Relaxed structures from a DFT study of V on Si's site at the C core of the Lomer edge dislocation in SiC (F-43m)

They can include metastable forms and reference structures, such as a clean host or a free molecule. Learned potentials proposed many of the starting structures, and made any amorphous part.

The defect in the dipole's cell (C280Si279V, net moment 1 μB), relaxed in r2SCAN:
560
Lattice="15.3561 -15.482 -1.5404 15.3562 15.482 1.5401 0 0 12.3218" pbc="T T T"
Si 15.313 -13.826 0
C 13.915 -12.658 0
C 16.968 -12.73 0
Si 15.748 -9.398 0
Si 18.826 -9.443 0
Si 12.739 -9.322 0
Si 9.731 -9.209 0
C 20.43 -8.352 0
C 14.277 -8.265 0
C 17.313 -8.303 0
C 8.19 -8.196 0
C 11.273 -8.209 0
Si 6.651 -5.163 0
Si 9.727 -5.161 0
Si 12.735 -5.069 0
Si 15.731 -4.985 0
Si 18.82 -4.945 0
Si 21.965 -4.878 0
Si 25.12 -4.88 0
C 8.188 -4.177 0
C 5.179 -4.062 0
C 11.197 -4.056 0
C 14.164 -3.903 0
C 17.214 -3.856 0
C 20.339 -3.787 0
C 26.747 -3.793 0
C 23.543 -3.693 0
Si 7.037 -1.04 0
Si 9.335 -1.037 0
Si 4.178 -0.683 0.001
Si 12.197 -0.674 0
Si 1.125 -0.589 0.001
Si 15.249 -0.579 0
Si 18.355 -0.511 0
Si 28.73 -0.521 0.001
Si 21.551 -0.362 0
Si 25.535 -0.368 0.001
C 15.066 -14.914 1.538
Si 14.072 -11.571 1.54
Si 17.123 -11.637 1.54
C 18.758 -10.561 1.541
C 15.665 -10.493 1.535
C 12.678 -10.378 1.541
Si 8.19 -7.184 1.54
Si 11.274 -7.187 1.54
Si 14.287 -7.194 1.538
Si 17.324 -7.19 1.539
Si 20.433 -7.202 1.54
Si 23.542 -7.207 1.54
C 6.642 -6.177 1.54
C 9.736 -6.176 1.54
C 12.778 -6.116 1.54
C 15.787 -6.079 1.54
C 18.867 -6.071 1.54
C 21.987 -6.034 1.54
Si 8.188 -3.174 1.54
Si 5.252 -3.02 1.54
Si 11.123 -3.013 1.539
Si 14.04 -2.817 1.539
Si 17.096 -2.753 1.539
Si 20.258 -2.661 1.539
Si 26.83 -2.669 1.54
Si 23.544 -2.537 1.54
C 6.771 -2.05 1.54
C 9.602 -2.046 1.54
C 3.931 -1.764 1.54
C 12.444 -1.755 1.54
C 15.464 -1.666 1.54
C 18.559 -1.607 1.539
C 28.527 -1.617 1.54
C 21.773 -1.477 1.539
C 25.313 -1.484 1.54
Si 6.234 1.434 1.54
Si 10.14 1.436 1.541
Si 3.047 1.593 1.54
Si 13.327 1.6 1.54
Si 16.417 1.664 1.54
Si 19.439 1.76 1.54
Si 27.646 1.752 1.54
Si 22.254 2.087 1.54
Si 24.832 2.084 1.54
C 8.186 2.41 1.54
C 4.778 2.654 1.54
C 11.594 2.656 1.54
C 14.762 2.759 1.54
C 17.815 2.831 1.54
C 20.701 3.05 1.54
C 26.387 3.045 1.54
C 23.545 3.322 1.54
Si 6.62 5.946 1.54
Si 9.752 5.946 1.54
Si 12.903 6.039 1.54
Si 15.984 6.085 1.54
Si 18.994 6.163 1.54
Si 22.004 6.275 1.54
C 8.186 7.111 1.54
C 11.298 7.129 1.54
C 14.417 7.177 1.54
C 17.455 7.217 1.54
C 20.462 7.274 1.54
Si 18.997 10.408 1.54
Si 12.91 10.532 1.54
Si 16 10.491 1.54
C 14.516 11.619 1.54
C 17.567 11.572 1.54
Si 15.31 -13.829 3.078
C 13.903 -12.672 3.072
C 16.973 -12.741 3.072
Si 15.745 -9.399 3.076
Si 18.825 -9.441 3.081
Si 12.739 -9.322 3.081
Si 9.731 -9.208 3.081
C 20.43 -8.351 3.081
C 14.276 -8.265 3.078
C 17.312 -8.302 3.082
C 8.19 -8.196 3.081
C 11.273 -8.208 3.081
Si 6.651 -5.163 3.081
Si 9.727 -5.161 3.081
Si 12.734 -5.065 3.077
Si 15.732 -4.981 3.077
Si 18.825 -4.936 3.075
Si 21.967 -4.876 3.08
Si 25.121 -4.88 3.08
C 8.189 -4.177 3.081
C 5.179 -4.062 3.081
C 11.195 -4.054 3.079
C 14.164 -3.901 3.078
C 17.216 -3.853 3.078
C 20.343 -3.783 3.077
C 26.747 -3.793 3.08
C 23.544 -3.692 3.08
Si 7.037 -1.04 3.08
Si 9.336 -1.038 3.081
Si 4.178 -0.683 3.079
Si 12.197 -0.675 3.08
Si 1.125 -0.589 3.08
Si 15.25 -0.58 3.08
Si 18.355 -0.513 3.08
Si 28.73 -0.521 3.079
Si 21.55 -0.363 3.08
Si 25.534 -0.368 3.079
C 5.897 0.376 3.081
C 10.477 0.378 3.081
C 2.8 0.507 3.078
C 13.576 0.517 3.08
C 16.664 0.578 3.08
C 19.761 0.675 3.08
C 27.32 0.664 3.078
C 22.724 1.07 3.08
C 24.36 1.066 3.08
Si 8.186 3.578 3.081
Si 4.906 3.761 3.081
Si 11.467 3.762 3.081
Si 14.608 3.851 3.081
Si 17.658 3.919 3.081
Si 20.609 4.101 3.081
Si 26.479 4.097 3.081
Si 23.545 4.287 3.081
C 6.595 4.784 3.081
C 9.777 4.783 3.081
C 12.97 4.922 3.081
C 16.067 4.993 3.081
C 19.054 5.108 3.081
C 22.014 5.27 3.081
C 25.076 5.268 3.081
Si 11.295 8.278 3.081
Si 14.406 8.288 3.081
Si 17.444 8.285 3.081
Si 20.46 8.295 3.081
C 9.742 9.446 3.081
C 12.863 9.406 3.081
C 15.943 9.398 3.081
C 18.954 9.362 3.081
Si 14.635 12.72 3.081
Si 17.691 12.656 3.081
C 16.267 13.806 3.081
C 15.066 -14.912 4.62
Si 14.056 -11.587 4.61
Si 17.127 -11.65 4.614
C 15.643 -10.555 4.562
C 18.755 -10.559 4.622
C 12.674 -10.38 4.62
Si 8.19 -7.184 4.621
Si 11.277 -7.186 4.62
Si 14.289 -7.184 4.608
Si 17.337 -7.167 4.609
Si 20.436 -7.197 4.619
Si 23.544 -7.207 4.621
C 6.643 -6.178 4.621
C 9.737 -6.177 4.621
C 12.777 -6.109 4.615
C 15.79 -6.071 4.616
C 18.878 -6.054 4.611
C 21.99 -6.032 4.62
Si 8.188 -3.174 4.621
Si 5.252 -3.019 4.621
Si 11.124 -3.014 4.62
Si 14.04 -2.818 4.62
Si 17.097 -2.754 4.62
Si 20.258 -2.662 4.62
Si 26.83 -2.668 4.621
Si 23.544 -2.537 4.62
C 6.771 -2.05 4.621
C 9.603 -2.047 4.621
C 3.93 -1.762 4.621
C 12.445 -1.756 4.621
C 15.464 -1.667 4.621
C 18.56 -1.608 4.62
C 28.527 -1.615 4.62
C 21.773 -1.477 4.62
C 25.315 -1.482 4.62
Si 6.234 1.434 4.621
Si 10.14 1.436 4.621
Si 3.051 1.587 4.618
Si 13.327 1.599 4.621
Si 16.417 1.663 4.621
Si 27.641 1.747 4.616
Si 19.438 1.76 4.621
Si 22.253 2.086 4.621
Si 24.83 2.083 4.621
C 8.186 2.409 4.621
C 4.779 2.654 4.621
C 11.594 2.656 4.621
C 14.762 2.758 4.621
C 17.815 2.831 4.621
C 20.7 3.049 4.621
C 26.384 3.043 4.62
C 23.543 3.322 4.621
Si 6.62 5.946 4.621
Si 9.752 5.946 4.621
Si 12.903 6.039 4.621
Si 15.984 6.085 4.621
Si 18.994 6.163 4.621
Si 22.004 6.275 4.621
C 8.186 7.111 4.621
C 11.298 7.129 4.621
C 14.417 7.177 4.621
C 17.455 7.217 4.621
C 20.462 7.274 4.621
Si 18.997 10.408 4.621
Si 12.91 10.532 4.621
Si 16 10.491 4.621
C 14.516 11.619 4.621
C 17.567 11.573 4.621
Si 15.31 -13.827 6.161
C 13.907 -12.665 6.161
C 16.969 -12.735 6.161
V 15.786 -9.409 6.162
Si 18.831 -9.436 6.161
Si 12.745 -9.33 6.161
Si 9.732 -9.209 6.161
C 20.439 -8.349 6.161
C 8.19 -8.196 6.161
C 11.277 -8.209 6.161
C 14.252 -8.22 6.161
C 17.379 -8.223 6.161
Si 6.651 -5.163 6.161
Si 9.728 -5.161 6.161
Si 12.736 -5.069 6.161
Si 15.732 -4.983 6.161
Si 18.825 -4.939 6.161
Si 21.967 -4.877 6.161
Si 25.121 -4.88 6.161
C 8.189 -4.177 6.161
C 5.179 -4.061 6.161
C 11.197 -4.057 6.161
C 14.165 -3.902 6.161
C 17.216 -3.855 6.161
C 20.343 -3.784 6.161
C 26.748 -3.792 6.161
C 23.544 -3.692 6.161
Si 7.037 -1.04 6.161
Si 9.337 -1.038 6.161
Si 4.178 -0.682 6.161
Si 12.197 -0.675 6.161
Si 1.125 -0.587 6.161
Si 15.25 -0.581 6.161
Si 18.355 -0.513 6.161
Si 28.73 -0.52 6.161
Si 21.55 -0.363 6.161
Si 25.535 -0.367 6.161
C 5.897 0.376 6.161
C 10.477 0.378 6.161
C 2.8 0.509 6.16
C 13.576 0.517 6.161
C 16.664 0.578 6.161
C 19.761 0.675 6.161
C 27.321 0.666 6.16
C 22.723 1.07 6.161
C 24.36 1.066 6.161
Si 8.186 3.577 6.161
Si 4.906 3.761 6.162
Si 11.467 3.762 6.161
Si 14.608 3.851 6.161
Si 17.657 3.919 6.161
Si 20.609 4.101 6.161
Si 26.475 4.096 6.16
Si 23.543 4.287 6.161
C 6.595 4.784 6.161
C 9.777 4.783 6.161
C 12.97 4.922 6.161
C 16.067 4.993 6.161
C 19.054 5.108 6.161
C 22.014 5.27 6.161
C 25.074 5.268 6.161
Si 11.296 8.278 6.161
Si 14.406 8.288 6.161
Si 17.445 8.285 6.161
Si 20.46 8.295 6.161
C 9.743 9.446 6.161
C 12.864 9.406 6.161
C 15.944 9.398 6.161
C 18.954 9.362 6.161
Si 14.635 12.721 6.161
Si 17.691 12.657 6.161
C 16.267 13.808 6.161
C 15.066 -14.912 7.702
Si 17.127 -11.65 7.708
Si 14.055 -11.587 7.712
C 18.755 -10.559 7.7
C 12.674 -10.38 7.703
Si 8.19 -7.184 7.701
Si 11.277 -7.186 7.702
Si 14.289 -7.184 7.714
Si 17.337 -7.167 7.713
Si 20.436 -7.197 7.703
Si 23.544 -7.207 7.701
C 6.643 -6.178 7.701
C 9.737 -6.177 7.701
C 12.777 -6.109 7.707
C 15.79 -6.071 7.706
C 18.878 -6.054 7.711
C 21.99 -6.032 7.702
Si 8.188 -3.174 7.701
Si 5.252 -3.019 7.701
Si 11.124 -3.014 7.702
Si 14.04 -2.818 7.702
Si 17.097 -2.754 7.702
Si 20.258 -2.662 7.702
Si 26.83 -2.668 7.701
Si 23.544 -2.537 7.701
C 6.771 -2.05 7.701
C 9.603 -2.047 7.701
C 3.93 -1.762 7.701
C 12.445 -1.756 7.701
C 15.464 -1.667 7.702
C 18.56 -1.608 7.702
C 28.528 -1.615 7.701
C 21.773 -1.477 7.702
C 25.315 -1.482 7.701
Si 6.234 1.434 7.701
Si 10.14 1.436 7.701
Si 3.049 1.59 7.701
Si 13.327 1.599 7.701
Si 16.417 1.663 7.701
Si 27.643 1.75 7.701
Si 19.438 1.76 7.701
Si 22.253 2.086 7.701
Si 24.83 2.083 7.701
C 8.186 2.41 7.701
C 4.778 2.654 7.701
C 11.594 2.656 7.701
C 14.762 2.758 7.701
C 17.815 2.831 7.701
C 20.7 3.049 7.701
C 26.384 3.044 7.701
C 23.543 3.322 7.701
Si 6.624 5.947 7.701
Si 9.753 5.946 7.701
Si 12.903 6.039 7.701
Si 15.984 6.085 7.701
Si 18.994 6.163 7.701
Si 22.004 6.275 7.701
C 8.189 7.112 7.701
C 11.299 7.129 7.701
C 14.417 7.177 7.701
C 17.455 7.217 7.701
C 20.462 7.274 7.701
Si 18.997 10.408 7.701
Si 12.91 10.532 7.701
Si 16 10.491 7.701
C 14.516 11.62 7.701
C 17.568 11.573 7.701
C 15.643 -10.556 7.76
Si 15.31 -13.829 9.244
C 13.903 -12.672 9.25
C 16.972 -12.741 9.25
Si 15.745 -9.399 9.246
Si 18.825 -9.441 9.241
Si 12.738 -9.322 9.241
Si 9.731 -9.208 9.241
C 20.43 -8.351 9.241
C 14.276 -8.265 9.244
C 17.312 -8.302 9.241
C 8.19 -8.196 9.241
C 11.273 -8.208 9.241
Si 6.651 -5.163 9.242
Si 9.727 -5.161 9.242
Si 12.734 -5.065 9.245
Si 15.732 -4.98 9.245
Si 18.825 -4.936 9.247
Si 21.967 -4.876 9.242
Si 25.121 -4.88 9.241
C 8.188 -4.177 9.242
C 5.179 -4.061 9.241
C 11.195 -4.054 9.243
C 14.164 -3.901 9.244
C 17.216 -3.853 9.244
C 20.343 -3.783 9.245
C 26.748 -3.792 9.241
C 23.544 -3.692 9.242
Si 7.037 -1.041 9.242
Si 9.336 -1.038 9.241
Si 4.178 -0.682 9.242
Si 12.197 -0.675 9.242
Si 1.125 -0.587 9.242
Si 15.249 -0.58 9.242
Si 18.355 -0.513 9.242
Si 28.73 -0.52 9.242
Si 21.55 -0.363 9.242
Si 25.535 -0.367 9.242
C 5.897 0.376 9.241
C 10.477 0.378 9.242
C 2.8 0.509 9.242
C 13.576 0.517 9.242
C 16.664 0.578 9.242
C 19.761 0.675 9.242
C 27.321 0.666 9.242
C 22.723 1.07 9.242
C 24.36 1.066 9.242
Si 8.186 3.577 9.242
Si 4.906 3.761 9.241
Si 11.467 3.762 9.242
Si 14.608 3.851 9.241
Si 17.657 3.919 9.241
Si 20.609 4.101 9.241
Si 26.475 4.096 9.242
Si 23.543 4.287 9.241
C 6.595 4.784 9.241
C 9.777 4.783 9.242
C 12.97 4.922 9.241
C 16.067 4.993 9.241
C 19.054 5.108 9.241
C 22.014 5.27 9.241
C 25.074 5.268 9.241
Si 11.296 8.278 9.241
Si 14.406 8.288 9.241
Si 17.445 8.285 9.241
Si 20.46 8.295 9.241
C 9.743 9.446 9.242
C 12.864 9.406 9.242
C 15.944 9.398 9.242
C 18.954 9.362 9.241
Si 14.635 12.721 9.242
Si 17.691 12.657 9.242
C 16.267 13.808 9.241
C 15.066 -14.914 10.784
Si 14.072 -11.571 10.782
Si 17.123 -11.637 10.783
C 18.758 -10.561 10.781
C 15.665 -10.493 10.787
C 12.678 -10.378 10.781
Si 8.19 -7.184 10.782
Si 11.274 -7.187 10.782
Si 14.287 -7.194 10.784
Si 17.324 -7.19 10.783
Si 20.433 -7.202 10.782
Si 23.542 -7.207 10.782
C 6.642 -6.178 10.782
C 9.736 -6.176 10.782
C 12.778 -6.116 10.782
C 15.787 -6.079 10.782
C 18.867 -6.071 10.782
C 21.987 -6.034 10.782
Si 8.188 -3.174 10.782
Si 5.251 -3.019 10.782
Si 11.123 -3.013 10.783
Si 14.04 -2.817 10.783
Si 17.096 -2.753 10.783
Si 20.258 -2.661 10.783
Si 26.83 -2.668 10.782
Si 23.544 -2.537 10.782
C 6.771 -2.05 10.782
C 9.602 -2.046 10.782
C 3.93 -1.762 10.782
C 12.444 -1.755 10.782
C 15.464 -1.666 10.783
C 18.559 -1.607 10.783
C 28.527 -1.615 10.782
C 21.773 -1.477 10.783
C 25.315 -1.482 10.782
Si 6.234 1.434 10.782
Si 10.14 1.436 10.782
Si 3.051 1.587 10.785
Si 13.327 1.6 10.782
Si 16.417 1.664 10.782
Si 27.641 1.747 10.786
Si 19.438 1.76 10.782
Si 22.254 2.087 10.782
Si 24.83 2.083 10.782
C 8.186 2.409 10.782
C 4.779 2.654 10.782
C 11.594 2.656 10.782
C 14.762 2.759 10.782
C 17.815 2.831 10.782
C 20.7 3.05 10.782
C 26.384 3.044 10.782
C 23.543 3.322 10.782
Si 6.62 5.946 10.782
Si 9.752 5.946 10.782
Si 12.903 6.039 10.782
Si 15.984 6.085 10.782
Si 18.994 6.163 10.782
Si 22.004 6.275 10.782
C 8.186 7.111 10.782
C 11.298 7.129 10.782
C 14.417 7.177 10.782
C 17.455 7.217 10.782
C 20.462 7.274 10.782
Si 18.997 10.408 10.782
Si 12.91 10.532 10.782
Si 16 10.491 10.782
C 14.516 11.62 10.782
C 17.567 11.573 10.782
C 5.896 0.376 12.322
C 10.477 0.379 12.322
C 2.8 0.507 12.325
C 13.575 0.518 12.322
C 16.664 0.579 12.322
C 19.761 0.676 12.322
C 27.32 0.665 12.324
C 22.724 1.071 12.322
C 24.36 1.067 12.322
Si 8.186 3.578 12.322
Si 4.906 3.76 12.322
Si 11.467 3.762 12.322
Si 14.608 3.851 12.322
Si 17.658 3.919 12.322
Si 20.609 4.101 12.322
Si 26.479 4.097 12.321
Si 23.545 4.287 12.322
C 6.595 4.784 12.322
C 9.777 4.783 12.322
C 12.97 4.922 12.322
C 16.067 4.993 12.322
C 19.054 5.108 12.322
C 22.014 5.27 12.322
C 25.076 5.268 12.322
Si 11.295 8.278 12.322
Si 14.406 8.288 12.322
Si 17.444 8.285 12.322
Si 20.46 8.295 12.322
C 9.742 9.446 12.322
C 12.863 9.406 12.322
C 15.943 9.398 12.322
C 18.954 9.362 12.322
Si 14.635 12.721 12.322
Si 17.691 12.657 12.322
C 16.267 13.808 12.322
